Calculated properties

V3Cr5 in Cmmm
functional: HSE12s
density of states within about 0.4 eV of the Fermi level: 0.607 states/eV per atom

h-gallium telluride
functional: SG4
density of states within about 0.4 eV of the Fermi level: 0.038 states/eV per atom

NbNi5 in F-43m, #216
functional: DFT (PBEsol)
density of states within about 0.4 eV of the Fermi level: 0.973 states/eV per atom

LaAg6Al6 in C2/m, #12, neutral La_i, cell size N_atoms = 26
functional: DFT (PBEsol)
density of states within about 0.4 eV of the Fermi level: 0.359 states/eV per atom